Task: estimate the r²SCAN-D4//ωB97X-D3(BJ) result for gaseous PdH2 (name: palladium dihydride) (remark: not checked against measurements).
Answer: VDE of the anion 2.70 eV

Q: What does PBE0-D3(BJ)//ωB97X-D3(BJ) give for gaseous Zr(OH)2 (name: dihydroxozirconium) (remark: not checked against measurements)?
A: The VDE of the anion is 0.49 eV.

Q: What does B2GP-PLYP-D3(BJ)//ωB97X-D3(BJ) give for gaseous W(OMe)2 (name: dimethoxotungsten) (remark: not checked against measurements; the ion is at best metastable)?
A: The VDE of the anion is 0.81 eV.

Task: estimate the PBE0-D3(BJ)//ωB97X-D3(BJ) result for gaseous MnI(CO)5 (name: pentacarbonyliodomanganese) (remark: not checked against measurements; probably a little low, as the bonds to iodine come out too short).
Answer: VDE of the anion 2.31 eV

Task: estimate the CCSD(T)//ωB97X-D3(BJ) result for gaseous CNMe (name: methyl isocyanide) (remark: not checked against measurements; the ion is at best metastable).
Answer: vertical electron detachment energy of the weakly bound anionic fragment complex 4.02 eV

Q: What does B2GP-PLYP-D3(BJ)//ωB97X-D3(BJ) give for gaseous Si2H4 (name: disilene) (remark: not checked against measurements)?
A: The VDE of the anion is 1.62 eV.

Task: estimate the ωB97M-V//ωB97X-D3(BJ) result for gaseous MnO2F (name: fluorodioxomanganese) (remark: not checked against measurements; a ground state's spin is unsure; spin-contaminated).
Answer: VDE of the anion 3.81 eV

Task: estimate the CCSD(T)//ωB97X-D3(BJ) result for gaseous RuI(CO) (name: carbonyliodoruthenium) (remark: not checked against measurements; probably a little low, as the bonds to iodine come out too short).
Answer: VDE of the anion 2.80 eV

Q: What does B2GP-PLYP-D3(BJ)//ωB97X-D3(BJ) give for gaseous Al(OH2) (name: aquaaluminium) (remark: not checked against measurements)?
A: The vertical detachment energy of the rearranged anion is 1.22 eV.

Q: What does r²SCAN-D4//ωB97X-D3(BJ) give for gaseous Fe(CO)4(OH2) (name: aquatetracarbonyliron) (remark: not checked against measurements)?
A: The vertical electron detachment energy of the weakly bound anionic fragment complex is 3.43 eV.

Q: What does CCSD(T)//ωB97X-D3(BJ) give for gaseous Ti(vinyl)Cl3 (name: trichloro(vinyl)titanium) (remark: not checked against measurements; a large triples correction)?
A: The VDE of the anion is 2.68 eV.

Q: What does CCSD(T)//ωB97X-D3(BJ) give for gaseous Ta(O)Me (name: methyloxotantalum) (remark: not checked against measurements; lacks the spin-orbit correction)?
A: The VDE of the anion is 1.34 eV.

Q: What does ωB97M-V//ωB97X-D3(BJ) give for gaseous HfF4(SMe2) (name: (dimethyl sulfide)tetrafluorohafnium) (remark: not checked against measurements; spin-contaminated)?
A: The vertical electron detachment energy of the weakly bound anionic fragment complex is 4.61 eV.

Task: estimate the B2GP-PLYP-D3(BJ)//ωB97X-D3(BJ) result for gaseous CoBr(CO)3 (name: bromotricarbonylcobalt) (remark: not checked against measurements; spin-contaminated).
Answer: VDE of the anion 2.12 eV

Task: estimate the CCSD(T)//ωB97X-D3(BJ) result for gaseous GaH3(PMe3) (name: trihydrido(trimethylphosphine)gallium) (remark: not checked against measurements; the ion is at best metastable).
Answer: vertical electron detachment energy of the weakly bound anionic fragment complex 1.16 eV

Q: What does PBE0-D3(BJ)//ωB97X-D3(BJ) give for gaseous CrI (name: chromium monoiodide) (remark: not checked against measurements; a ground state's spin is unsure; probably a little low, as the bonds to iodine come out too short)?
A: The VDE of the anion is 1.48 eV.

Q: What does r²SCAN-D4//ωB97X-D3(BJ) give for gaseous Sb(NMe2) (name: (dimethylamido)antimony) (remark: not checked against measurements)?
A: The VDE of the anion is 1.01 eV.

Task: estimate the PBE0-D3(BJ)//ωB97X-D3(BJ) result for gaseous BCl2(NEt2) (name: dichloro(diethylamino)borane) (remark: not checked against measurements; the ion is at best metastable).
Answer: VDE of the anion 0.70 eV

Q: What does PBE0-D3(BJ)//ωB97X-D3(BJ) give for gaseous AlCl2(Me-amd) (name: dichloro(N,N'-dimethylacetamidinato)aluminium) (remark: not checked against measurements; the ion is at best metastable)?
A: The VDE of the anion is 1.21 eV.

Task: estimate the CCSD(T)//ωB97X-D3(BJ) result for gaseous 1,3-C4F6 (name: hexafluoro-1,3-butadiene) (remark: not checked against measurements).
Answer: VDE of the anion 1.61 eV

Q: What does B2GP-PLYP-D3(BJ)//ωB97X-D3(BJ) give for gaseous Mo(NH2) (name: amidomolybdenum) (remark: not checked against measurements)?
A: The VDE of the anion is 0.52 eV.

Task: estimate the r²SCAN-D4//ωB97X-D3(BJ) result for gaseous Ru(CO)(PH3) (name: carbonyl(phosphine)ruthenium) (remark: not checked against measurements).
Answer: VDE of the anion 1.24 eV

Q: What does r²SCAN-D4//ωB97X-D3(BJ) give for gaseous Hf(NH2)2 (name: diamidohafnium) (remark: not checked against measurements; more diffuse functions might bind the anion more)?
A: The VDE of the anion is 0.57 eV.

Task: estimate the ωB97M-V//ωB97X-D3(BJ) result for gaseous HfBr(NMe2) (name: bromo(dimethylamido)hafnium) (remark: not checked against measurements).
Answer: VDE of the anion 0.82 eV